Calculated properties

With HSE06, as a correction to r2SCAN, we obtain for the RaSn2O5(100) surface [C2/c] a HSE06 ionization potential of the most stable surface of 4.20 eV and a depth of the HSE06 conduction band minimum below the vacuum level of 1.26 eV.